Calculated properties

Within rev-vdW-DF2, SiCl2 on the Co/Si-terminated (100) surface of CoSi at an initial O coverage of 10.2 atoms nm⁻² (simulation cell of 1.17 nm² in the surface plane) (remark: the surface itself rearranges; the layer rearranges into a lower form than its reference; may include a further rebuilding of the surface) is found to have a minimum adsorbate–surface Cl–Si distance of 2.26 angstrom and a max. Cl-Si bond length (adsorbate) of 2.42 angstrom.
atomic Cl adsorbed on Si-terminated PtSi(011) (axes b < a < c) precovered with 3.8 CH3 per nm² (1.58 nm² cell) was studied in rev-vdW-DF2, where its minimum adsorbate–surface Cl–Si distance equals 2.10 angstrom.